At the r²SCAN level, Hf2SiGeO8 in #65 shows a mean atomic volume of 10.5 A^3/atom.

At the PET-OMat-S (machine-learned potential) level, UVC2 in #62 (ε_[001] = +0.75%, uniaxial) shows a mean atomic volume of 12.0 A^3/atom.

At the PET-OMat-S (machine-learned potential) level, NiTlTe in #12 shows a mean atomic volume of 25.9 A^3/atom.

According to PBEsol, YIn2Ga2Sb5 in #71 has a mean atomic volume of 26.4 A^3/atom.

According to r2SCAN+D4, Ba2MgS2Br2 in I4/mmm (+2.4% biaxial strain in the (001) plane) has a mean atomic volume of 30.0 A^3/atom.

At the TM level, Ta7Mo in #139 (+0.5% equibiaxial strain in (001)) shows a mean atomic volume of 17.6 A^3/atom.

At the PBEsol level, VGe2 in P6222 (+1.2% biaxial strain in the (11-20) plane) shows a mean atomic volume of 14.5 A^3/atom.

According to PET-OMat-S (machine-learned potential), Mg2BeS2Te in #36 has a mean atomic volume of 22.9 A^3/atom.

At the PET-MAD-S 1.6 (machine-learned potential) level, RbKP6 in #97 shows a mean atomic volume of 32.8 A^3/atom.

According to PET-MAD-S 1.6+D3(BJ) (machine-learned potential), Ge13SiC2 in Cm has a mean atomic volume of 19.3 A^3/atom.

According to PET-OMAD-S (machine-learned potential), Na3Zn in #225 has a mean atomic volume of 26.9 A^3/atom.

At the rev-vdW-DF2 level, NbCdI4 in #12 (remark: doubtful: the cells may be in different spin or electronic states, so their differences needn't come from the stated change) shows a mean atomic volume of 33.7 A^3/atom.

At the r²SCAN level, SrIr2P2 in #139 (ε_[110] = -3%, uniaxial) shows a mean atomic volume of 18.4 A^3/atom.

At the HSE06 level, Mg2LaTaO6 in #148 (ε_[11-20] = +2%, uniaxial) shows a mean atomic volume of 12.9 A^3/atom.

At the r²SCAN level, LaPt3Ge in #99 shows a mean atomic volume of 19.4 A^3/atom.

According to r²SCAN, Na2PbI4 in Imma (Imma order with 46% unlike pairs) has a mean atomic volume of 39.0 A^3/atom.